Simulation summary

[vdW-DF3-opt1] Co4GaSe8 [F-43m], (001) surface, 15.0 Å film (remark: doubtful: it includes the strain energy of another functional's geometry): surface formation energy = 0.44 J/m^2
[HSE06] (1 1 0) ZrAuZn2 surface [F-43m], 4.5 Å film (remark: doubtful: it includes the strain energy of another functional's geometry): surface formation energy = 1.20 J/m^2
[r2SCAN] (10-10) Sc4Ru3Ga surface [R-3m], 5.2 Å film: surface formation energy = 2.00 J/m^2
[vdW-DF3-opt1] (1 0 0) BaCoSi2 surface [Pmmn], 5.8 Å film (remark: doubtful: it includes the strain energy of another functional's geometry): surface formation energy = 1.23 J/m^2
[HSE06] (0 1 0) VRh2 surface [Pnma], 8.1 Å film (remark: doubtful: it includes the strain energy of another functional's geometry): surface formation energy = 2.48 J/m^2
[HISS] (10-10) LaAgAl4Ge2 surface [R-3m], 6.1 Å film (remark: doubtful: it includes the strain energy of another functional's geometry): surface formation energy = 1.20 J/m^2
[HSE06] (1 1 0) TaW2Mo surface [F-43m], 6.7 Å film (remark: doubtful: it includes the strain energy of another functional's geometry): surface formation energy = 3.58 J/m^2
[HSE06] (1 1 0) Y3Co2Ni surface [P4/mmm], 4.7 Å film (remark: doubtful: it includes the strain energy of another functional's geometry): surface formation energy = 1.46 J/m^2
[PBEsol] (0 1 0) Pd5Sn2 surface [Ibam], 12.5 Å film: surface formation energy = 1.63 J/m^2
[r²SCAN+SOC] (1 0 1) Zr4CoGa surface [P4/mcc], 4.1 Å film (remark: doubtful: it includes the strain energy of another functional's geometry): surface formation energy = 1.76 J/m^2
[r2SCAN] (3 1 1) Mn3Pt surface [Pm-3m], 4.3 Å film (remark: doubtful): surface formation energy = 1.57 J/m^2
[PBEsol] LiMnIrO6 [P312], (11-20) surface, 5.0 Å film (remark: doubtful): surface formation energy = 0.70 J/m^2
[HSE12s] SrCu2As2 [P4/nmm], (100) surface, 10.6 Å film (remark: doubtful: it includes the strain energy of another functional's geometry): surface formation energy = 0.75 J/m^2
[r2SCAN] (0 1 0) TiAl2 surface [Pmmn], 5.6 Å film: surface formation energy = 1.65 J/m^2
[mBEEF] TaPt5 [C2/m], (110) surface, 14.1 Å film (remark: doubtful: it includes the strain energy of another functional's geometry): surface formation energy = 2.27 J/m^2
[HSE06] (0 1 0) orthorhombic Ti3Sn surface, 10.4 Å film (remark: doubtful: it includes the strain energy of another functional's geometry): surface formation energy = 1.79 J/m^2
[PET-OMAD-S (machine-learned potential)] (1 1 0) ordered In0.5Ga0.5As surface [I-42d], 10.4 Å film: surface formation energy = 0.57 J/m^2
[HSE06] CaCd2 [P63/mmc], (10-10) surface, 5.1 Å film (remark: doubtful: it includes the strain energy of another functional's geometry): surface formation energy = 0.68 J/m^2
[PET-OMat-S (machine-learned potential)] (1 0 0) Hf2CuIn surface [I4/mmm], 4.4 Å film: surface formation energy = 1.39 J/m^2
[HISS] TaMo2CN2 [P-6m2], (11-20) surface, 7.2 Å film (remark: doubtful: it includes the strain energy of another functional's geometry): surface formation energy = 3.38 J/m^2
[r2SCAN] (11-20) Ru5Co3 surface [P3m1], 6.6 Å film (remark: doubtful): surface formation energy = 2.86 J/m^2
[MACE-MPA-0 (machine-learned potential)] (10-10) GdCuIn surface [P-62m], 6.4 Å film: surface formation energy = 1.14 J/m^2
[HISS] TiNiGe2 [P4/nmm], (101) surface, 10.1 Å film (remark: doubtful: it includes the strain energy of another functional's geometry): surface formation energy = 1.72 J/m^2
[AM05] (1 0 0) BaCuPS4 surface [I-4], 10.1 Å film (remark: doubtful: it includes the strain energy of another functional's geometry): surface formation energy = 0.16 J/m^2
[PBEsol] (1 1 0) Co4Pt5Ni surface [P4/mmm], 7.5 Å film: surface formation energy = 2.55 J/m^2
[PBEsol] Ti4WMn5 [P4/mmm], (110) surface, 8.3 Å film: surface formation energy = 2.95 J/m^2
[PBEsol] Sc6ZnSe5 [C2/m], (010) surface, 17.2 Å film: surface formation energy = 0.99 J/m^2
[LDA] (1 0 0) Pt3Pd7 surface [C2/m], 20.6 Å film (remark: doubtful: it includes the strain energy of another functional's geometry): surface formation energy = 2.55 J/m^2
[HSE06] BiAlTe3 [P21/m], (110) surface, 11.1 Å film: surface formation energy = 0.16 J/m^2
[r2SCAN] (1 1 0) Mg3PtPd surface [Cmcm], 8.8 Å film: surface formation energy = 1.23 J/m^2
[r2SCAN] TaW4Mo5 [P4/mmm], (101) surface, 12.4 Å film: surface formation energy = 3.77 J/m^2
[SevenNet-0 (machine-learned potential)] InGaB2As4 [P1], (010) surface, 3.7 Å film: surface formation energy = 0.34 J/m^2